First-principles data

Within r²SCAN+U, Cr<sub>2</sub>OCl<sub>2</sub> [Fddd, orthorhombic] is found to have a formation energy per atom of -1.55 eV per atom. Within r2SCAN meta-GGA, Tl<sub>2</sub>MgF<sub>4</sub> [I4/mmm, tetragonal] is found to have a formation energy per atom of -2.74 eV per atom. LiMn<sub>3</sub>(PO<sub>4</sub>)<sub>3</sub> [C2/c, monoclinic] was studied in r²SCAN+U, where its formation energy per atom equals -2.39 eV per atom. Experimentally, RbBr (Fm-3m) has a formation enthalpy of -389.2 kJ/mol (298 K). CsCl-type RbBr [Pm-3m] was studied in r²SCAN+rVV10, where its formation energy per atom equals -1.99 eV per atom.